ScZnGaGe in Pmmm, orthorhombic by DFT (r2SCAN) → average Bader volume per Sc atom 11.1 Å^3, average Bader volume per Zn atom 16.1 Å^3, average Bader volume per Ga atom 18.5 Å^3, average Bader volume per Ge atom 21.5 Å^3
MnCr$_{2}$Se$_{2}$S$_{2}$ in F$\bar{4}$3m, cubic by DFT (r2SCAN) → average Bader volume per Mn atom 14.7 Å^3, average Bader volume per Cr atom 10.3 Å^3, average Bader volume per Se atom 27.2 Å^3, average Bader volume per S atom 25.0 Å^3